| Crystal | Symmetry | Method | Remark | Result |
|---|---|---|---|---|
| CaZnSbF | P4/nmm | r2SCAN + spin-orbit coupling | The undoped crystal's own electrons and holes change the coefficient by 10 μV/K or more up to 10¹⁹ per cm³ at 600 K and up to 10¹⁹ at 900 K, and the second set's often at heavier doping and lower temperature too. Those values, of which some even have their sign reversed, hang on the gap, and on giving electrons and holes the same relaxation time. r2SCAN usually makes a gap too narrow. HSE06 gives these bands a gap of 0.76 eV | intrinsic Seebeck coefficient at 300 K with DOS scattering -526 μV/K; intrinsic Seebeck coefficient at 600 K with DOS scattering -326 μV/K; intrinsic Seebeck coefficient at 900 K with DOS scattering -246 μV/K |
| In₂F₃ | C2/m | r2SCAN + spin-orbit coupling | - | intrinsic Seebeck coefficient at 600 K with DOS scattering -688 μV/K; intrinsic Seebeck coefficient at 900 K with DOS scattering -463 μV/K |
| Au3SbS3 | R3c | HSE06 + spin-orbit coupling | - | intrinsic Seebeck coefficient at 900 K with DOS scattering -341 μV/K |
| Sn₄Te₃Se | Cmmm | r2SCAN + spin-orbit coupling | The undoped crystal's own electrons and holes change the coefficient by 10 μV/K or more up to 10¹⁹ per cm³ at 300 K, up to 10¹⁹ at 600 K and up to 10²⁰ at 900 K, and the second set's often at heavier doping and lower temperature too. Those values, of which some even have their sign reversed, hang on the overlap, and on giving electrons and holes the same relaxation time. r2SCAN can close a real gap. HSE06 gives these bands no gap | intrinsic Seebeck coefficient at 300 K with DOS scattering 37 μV/K; intrinsic Seebeck coefficient at 600 K with DOS scattering 19 μV/K; intrinsic Seebeck coefficient at 900 K with DOS scattering 22 μV/K |
| AgAsO₃ | C2/m | r2SCAN + spin-orbit coupling | The undoped crystal's own electrons and holes change the coefficient by 10 μV/K or more up to 10¹⁹ per cm³ at 900 K, and the second set's often at heavier doping and lower temperature too. Those values, of which some even have their sign reversed, hang on the gap, and on giving electrons and holes the same relaxation time. r2SCAN usually makes a gap too narrow. HSE06 gives these bands a gap of 1.97 eV | intrinsic Seebeck coefficient at 600 K with DOS scattering -695 μV/K; intrinsic Seebeck coefficient at 900 K with DOS scattering -463 μV/K |
| ErB2C2 | P4/mbm | r2SCAN + spin-orbit coupling | The undoped crystal's own electrons and holes change the coefficient by 10 μV/K or more up to 10²¹ per cm³ at 300 K, up to 10²¹ at 600 K and up to 10²¹ at 900 K, and the second set's often at heavier doping and lower temperature too. Those values, of which some even have their sign reversed, hang on the overlap, and on giving electrons and holes the same relaxation time. r2SCAN can close a real gap. In the DFT code and without spin-orbit coupling, HSE06 gives these bands no gap | intrinsic Seebeck coefficient at 300 K with DOS scattering -6 μV/K; intrinsic Seebeck coefficient at 600 K with DOS scattering -4 μV/K; intrinsic Seebeck coefficient at 900 K with DOS scattering -2 μV/K |
| Rb₂PtC₂ | P-3m1 | HSE06 + spin-orbit coupling | - | intrinsic Seebeck coefficient at 900 K with DOS scattering -482 μV/K |
| HfZrTiNi2Pd2As4 | Pm | HSE06 + spin-orbit coupling | - | intrinsic Seebeck coefficient at 300 K with DOS scattering 5 μV/K; intrinsic Seebeck coefficient at 600 K with DOS scattering -2 μV/K; intrinsic Seebeck coefficient at 900 K with DOS scattering 2 μV/K |